Task: estimate the DFT (r2SCAN) result for Ca2ErRuO6 (space group P21/c).
Answer: energy of formation -2.8 eV per atom

Task: estimate the r2SCAN+rVV10 result for rhombohedral KCmSe2 (space group No. 166).
Answer: field gradient Vzz (K) -1.23 ×10²¹ V/m², field gradient's asymmetry (K) 0.00, quadrupole coupling size (K) 1.80 MHz, highest NQR line (K) 0.898 MHz, field gradient Vzz (Se) -0.06 ×10²¹ V/m² and field gradient's asymmetry (Se) 0.41

Q: What does DFT (r2SCAN) give for tetragonal LaAlSi (space group No. 109)?
A: The nearest neighbours (Al–Si) is 2.45 Å and the nearest neighbours (La–Si) is 3.26 Å.

Task: estimate the r2SCAN+rVV10 result for monoclinic K2CeMgS4 (space group No. 10).
Answer: energy above hull 32 meV/atom, cohesive energy 4.32 eV/atom and density 3.12 g/cm³

Q: What does r2SCAN+rVV10 give for ScInTe3 (space group Cmc21)?
A: The bulk over shear modulus is 1.86, the longitudinal sound speed is 2.90 km/s, the transverse sound speed is 1.62 km/s, the mean sound speed is 1.80 km/s, the Debye temperature is 168 K and the minimum lattice thermal conductivity is 0.33 W/(m K).

Q: What does DFT (r2SCAN) give for Ti2GaN (space group P63/mmc)?
A: The unscreened plasma energy of free electrons is 3.77 eV, the least unscreened plasma energy over polarisations is 3.60 eV, the lowest plasmon is 15.84 eV, the sunlight absorbed by an opaque piece is 45 %, the daylight through a 10 nm film is 19 % and the width of hyperbolic range is 0.00 eV.

Q: What does DFT (r2SCAN) give for Heusler Rh2CuSn (space group Fm-3m)?
A: The shear modulus is 72.3 GPa, the Young's modulus is 194 GPa, the Poisson ratio is 0.34, the density is 11.1 g/cm³, the hydrostatic bulk modulus is 200 GPa and the universal anisotropy index is 1.3.

Task: estimate the DFT (r2SCAN) result for tetragonal La2Pt4AsP3 (space group No. 115).
Answer: absorption of a small sphere in water (400 to 700 nm) 15 μm²/μm³ and absorption of a small sphere in water (700 to 1350 nm) 7.7 μm²/μm³

Q: What does DFT (r2SCAN) give for tetragonal Mg8In (space group No. 139)?
A: The elastic constant (C11) is 75.8 GPa, the elastic constant (C12) is 21.7 GPa, the elastic constant (C13) is 28.1 GPa, the elastic constant (C33) is 68.4 GPa, the elastic constant (C44) is 27.7 GPa and the elastic constant (C66) is 18.2 GPa.

Q: What does r2SCAN+U give for tetragonal FrPuO4 (space group No. 123)?
A: The nearest neighbours (Pu–O) is 1.80 Å and the nearest neighbours (Fr–O) is 3.29 Å.

Q: What does r2SCAN+rVV10 give for BiP (space group C2/m)?
A: The states at Fermi level with spin-orbit coupling is 0.31 per eV per atom.

Task: estimate the DFT (r2SCAN) result for Mg4IrPd2 (space group R-3m).
Answer: interband ε2 (3 eV) 7.6 and interband ε2 (5 eV) 3.3

Q: What does DFT (r2SCAN) give for rhombohedral ThSc3Ru4 (space group No. 166)?
A: The electrons per atom (filled shells, Ru 4d) is 7.4 and the band centre from the Fermi level (filled shells, Ru 4d) is -2.12 eV.

Task: estimate the DFT (r2SCAN) result for tetragonal LaNi4Al8 (space group No. 139).
Answer: mean Bader basin volume (La) 20.2 Å³, mean Bader basin volume (Ni) 19.1 Å³ and mean Bader basin volume (Al) 11.8 Å³

Task: estimate the DFT (r2SCAN) result for tetragonal Sc5Co2Ag (space group No. 140).
Answer: energy of formation -0.2 eV per atom

Q: What does DFT (r2SCAN) give for hexagonal Rb5Hg3F12 (space group No. 189)?
A: The magnetisation is 0.030 T and the spin polarisation at Fermi level is -100 %.

Task: estimate the r2SCAN+U+rVV10 result for trigonal RbNiScCl6 (space group No. 149).
Answer: energy above hull 35 meV/atom and density 2.64 g/cm³

Q: What does r2SCAN shifted to the HSE06 gap give for double perovskite La2MgRhO6?
A: The refractive index at 589 nm (along b) is 0.64, the refractive index at 589 nm (at 54° from c) is 0.69 and the refractive index at 589 nm (at 19° from a) is 1.21.

Q: What does DFT (r2SCAN) give for tetragonal NiIrSb (space group No. 129)?
A: The plasma frequency is 3.22 eV, the rms Fermi velocity is 7.01 ×10⁵ m/s, the resistivity times mean free path is 34.1 ×10⁻¹⁶ Ω m², the lowest plasma frequency is 2.79 eV, the highest plasma frequency is 3.41 eV and the resistivity times mean free path along best axis is 31.0 ×10⁻¹⁶ Ω m².

Task: estimate the DFT (r2SCAN) result for tetragonal LaRhIn5 (space group No. 123).
Answer: field gradient Vzz (La) -0.35 ×10²¹ V/m², field gradient's asymmetry (La) 0.00, quadrupole coupling size (La) 1.75 MHz, highest NQR line (La) 0.375 MHz, field gradient Vzz (Rh) -0.96 ×10²¹ V/m² and field gradient's asymmetry (Rh) 0.00

Task: estimate the DFT (r2SCAN) result for Ca14Si19 (space group R-3c).
Answer: states at the Fermi level 0.22 per eV per atom

Q: What does r2SCAN shifted to the HSE06 gap give for matsubaraite (Sr4Ti5Si4O22) (space group No. 12)?
A: The onset of direct absorption at 1 per μm is 4.23 eV, the calculated onset above band gap is 0.64 eV, the onset of direct absorption at 10 per μm is 4.64 eV, the direct absorption at 589 nm is 0.00 per μm and the efficiency of an ideal solar cell 0.5 μm thick by direct absorption is 0.1 %.

Q: What does r2SCAN+rVV10 give for orthorhombic NaMn2GaSe4 (space group No. 31)?
A: The volume is 26 Å³ per atom.

Task: estimate the r2SCAN shifted to the HSE06 gap result for SrGaIrO5 (space group C2/c).
Answer: calculated onset above band gap 0.02 eV, onset of direct absorption at 10 per μm 1.63 eV and efficiency of an ideal solar cell 0.5 μm thick by direct absorption 30.5 %

Task: estimate the DFT (r2SCAN) result for monoclinic Mg7Ni2Cu2 (space group No. 12).
Answer: colour CIELAB (L*) 88, colour CIELAB (a*) -1, colour CIELAB (b*) 3 and colour CIELAB (C*) 3

Q: What does r2SCAN+rVV10 give for hexagonal HgTaSe2 (space group No. 187)?
A: The volume is 25 Å³ per atom.

As measured, Sb2O3 (Fd-3m) has a refractive index of 2.087 (senarmontite, at 589 nm).
Q: What does r2SCAN+rVV10 shifted to the HSE06 gap give for cubic Sb2O3?
A: The refractive index at long wavelengths is 2.12, the electronic permittivity is 4.49, the refractive index at 589 nm is 2.19, the Abbe number is 21, the onset of direct absorption at 1 per μm is 4.34 eV and the calculated onset above band gap is 0.21 eV.

Task: estimate the DFT (r2SCAN) result for orthorhombic NH4ZrSnF7 (space group No. 53).
Answer: electron mass (along b) 4.5 m_e

Q: What does r2SCAN+rVV10 give for AgMn2Te4 (space group Fd-3m)?
A: The electrons per atom (filled shells, Te 5p) is 4.6 and the band centre from the Fermi level (filled shells, Te 5p) is -2.96 eV.

Q: What does r2SCAN+rVV10 give for triclinic VS4I (space group No. 2)?
A: The field gradient Vzz (I) is 91.9 ×10²¹ V/m², the field gradient's asymmetry (I) is 0.06, the quadrupole coupling size (I) is 1529 MHz and the highest NQR line (I) is 458 MHz.

Q: What does DFT (r2SCAN) give for orthorhombic V12AlSn2Sb (space group No. 47)?
A: The calculated band gap is 0.0 eV.

Task: estimate the r2SCAN+rVV10 result for triclinic C22H24N2O6S (space group No. 1).
Answer: mean Bader basin volume (C) 9.8 Å³, mean Bader basin volume (H) 6.6 Å³, mean Bader basin volume (O) 17.2 Å³, mean Bader basin volume (N) 9.1 Å³ and mean Bader basin volume (S) 5.5 Å³